DFT results

HSE06 hybrid DFT run on monoclinic Al2Sc2GeO8 (C2/m, #12) (remark: doubtful: it includes the strain energy of another functional's geometry) finished: energy of mixing ΔE_mix (reference states: Al4GeO8 and Sc4GeO8, both in space group C2/m) = 73.59 meV atom⁻¹